First-principles data

Task: estimate the HSE12 result for TaMoIrRh (space group Pmmm).
Answer: density of electronic states g(E) within roughly 0.4 eV on either side of the Fermi level 0.506 states/eV per atom

Q: What does optB86b-vdW give for Sr3Ca3Sn2O (space group P3m1) (1 + 1 superlattice) (remark: doubtful: the average over energy may be far from the value at the Fermi level itself, and can even change the other way)?
A: The density of electronic states g(E) within roughly 0.4 eV on either side of the Fermi level is 0.294 states/eV per atom.

Q: What does r2SCAN meta-GGA give for CeZrS4 (space group P4/mmm) (superlattice period 1 + 1)?
A: The median photon energy hν for optical transitions is 2.841 eV.

Q: What does HSE06 hybrid DFT give for O1-lithium titanium disulfide?
A: The E_f is -1.6 eV per atom.

Q: What does rev-vdW-DF2 give for ScHBr2 (space group P6_3/mmc)?
A: The directionally averaged hole effective mass (harmonic mean) is 1.343 m_e.

Q: What does TASK give for Rb2Al2BiAsH2 (space group Pc) (superlattice period 2 + 2)?
A: The electron effective mass m* is 0.17 m_e.

Task: estimate the PET-OMat-S (machine-learned potential) result for MgFePt2 (space group Pmmm).
Answer: V/N 15 Å3/atom

Task: estimate the PET-OMat-S (machine-learned potential) result for WRh2Cu (space group I4/mmm).
Answer: Hill-averaged shear modulus GH 107.3 GPa, E_VRH 281.6 GPa, elastic stiffness constant C11 324.6 GPa, elastic stiffness constant C12 195.5 GPa, elastic stiffness constant C13 208.1 GPa and elastic stiffness constant C33 380.3 GPa